Simulation summary

- La₂Ru₂Ga₂C (lanthanum ruthenium gallium carbide), thin (100)-oriented layer, about 13 Å thick (on the ordered crystal's own axes), with Al for the outermost Ga: HSE12s+SOC workfunction 3.65 eV
- ZrTa₅Ru₆ intermetallic in No. 10, (001)-oriented surface, 6.8 Å film: rMS-RPBEl workfunction 4.52 eV
- Ba2LaAu in P4mm, (110) surface, 8.3 Å film: PBEsol workfunction 2.41 eV
- SnGeSe2, neutral Sn vacancy (site 2 of 2) in a sheet, 32-atom cell: HLE17 workfunction 5.99 eV